| compound | symmetry | system | functional | result |
|---|---|---|---|---|
| Ru-Co-Ni-Al compound Ru₃Co₂NiAl₆ | P3̄m1, trigonal | - | SevenNet-0 (machine-learned potential) | elastic constant C44 44.78 GPa; Poisson's ratio (Hill average) 0.378; longitudinal speed of sound in a polycrystal 6.176 km/s; transverse speed of sound in a polycrystal 2.735 km/s; elastic Debye temperature 393.9 K |
| zincblende zinc(II) selenide | F4̄3m, cubic | Ga dopant on a Zn site, sublattice concentration 1/16 | MACE-MPA-0 (machine-learned potential) | substitution energy 0.69 eV |
| beta-GaSe | P63/mmc | Br substituting for Se, under +2.4% of biaxial strain in the (0001) plane, 1 in 16 | SevenNet-l3i5+D3(BJ) (machine-learned potential) | substitution energy -0.07 eV |
| Zn₆SSe₅ | P3m1, trigonal | N dopant on a S site, sublattice concentration 1/4 | DFT (r2SCAN) | substitution energy 3.69 eV |
| ordered PbHf₀.₅Ti₀.₅O₃ | Pmm2, orthorhombic | neutral Hf-on-Ti antisite, supercell of 40 atoms | hybrid DFT (HSE06) | theoretical widest gap near the Fermi level 3.402 eV; theoretical gap between filled and empty levels 3.402 eV |
| HfScW2V2 | Imm2 | - | DFT (PBEsol) | volume 16.9 Å³ per atom |
| V-Al-Bi compound VAlBi | P3₁12, trigonal | - | vdW-DF-cx | volume 18.6 Å³ per atom |
| Mo4SSe7 | P3m1 | - | DFT (LDA) | theoretical widest gap near the Fermi level 0.555 eV; theoretical gap between filled and empty levels 0.555 eV |